{"compound": "BaRh2Ge2", "space_group": "P2_1/c", "method": "r²SCAN", "calculated band gap [eV]": 0.00}